| formula | space group | system | functional | average distance from each atom to its closest neighbor [Å] | mean distance d_avg of the 12 nearest atoms from the Ba site [Å] |
|---|---|---|---|---|---|
| Ba2TiNbO6 | P4/mmm | on the lattice of Sr2TiNbO6 | GGA-PBE | 2.156 | 2.833 |